DFT results

LuNi4Sn [F-43m], +0.5% biaxial strain in the (001) plane by PBEsol -> theoretical band gap 0.0 eV
ordered W0.75Mo0.25S2, two-dimensional structure, uniaxially strained in-plane by +2%, normal to a shortest lattice vector, remaining dimensions unchanged by PBE -> electron affinity 3.9 eV
bismuth scandium aluminum oxide (Bi2ScAlO6) [P4/mmm] by MACE-MPA-0 (machine-learned potential) (remark: without LO-TO splitting) -> highest zone-center phonon frequency 700 cm-1
CuPt-ordered Ga0.5Al0.5As, +1.2% equibiaxial strain in (0001) by PBE -> volume 24 Å³/atom
intermetallic Fe7Co4Ni3 [P4mm] by PBEsol -> density of states within about 0.4 eV of the Fermi level 1.059 states/eV per atom, spin polarisation near the Fermi level -68.08 %, largest spin moment on one atom 2.705 μB
intermetallic FePdNiPt [P4/mmm], +2.4% equibiaxial strain in (001) by EAM (force field) -> energy relative to the unstrained cell 5.513 meV/atom, mean in-plane stress, positive in tension 2.534 GPa
4H-cadmium iodide by rVV10 -> bulk modulus 20 GPa; vs expt.: CdI2 (CdI2 type, P-3m1): bulk modulus 18.04 GPa (298 K, isothermal, Hill average of single-crystal elastic constants, Brillouin scattering)
ordered CuZnAs0.25P0.75 [P-43m], +3% (001) biaxial strain, out-of-plane dimension fixed by LDA (remark: doubtful) -> energy relative to the unstrained cell 17.61 meV/atom
TaNbS5 [Imma] by PBE -> volume 25 Å³/atom
calcium lead titanium oxide (CaPbTi2O6) [P4mm] by PBEsol -> volume 12 Å³/atom
GaBNP [P3m1] by GW (G0W0 from PBEsol) -> theoretical smallest direct gap 1.507 eV
cesium germanium iodide [P4/mbm] by PBE -> formation energy -1.0 eV/atom